crystal, symmetry, system, functional, result
Hf2 Ir1 O8 Ta1, Cmm2, -, DFT-PBEsol, bulk modulus K 242 GPa
Cd1 Mg5 S1 Se3 Te2, Pmm2, -, HISS, theoretical energy band gap 0.92 eV
C6 N6 O3, P6_3/m, at 1 GPa, rVV10, volume per atom 12.1 Å3/atom
YPdAs, F-43m, -, GW (G0W0@HSE06), "theoretical direct gap E_g,dir 0.754 eV"